DFT results

Calculations on an oxygen self-interstitial in alpha-aluminum(III) oxide [No. 167] (charge -1, spin 1/2, about C2 symmetry, nucleus: Al with 6 O at 1.84 to 2.06 Å, 1.84 Å from the atom with the most spin, mean of 2 alike) with DD-PBE0 on HSE06 geometries (remark: this charge is never the stable one) yield a quadrupole coupling constant C_Q(²⁷Al) of -8.19 MHz and a Voronoi atomic spin population ρ of -0.005 electrons.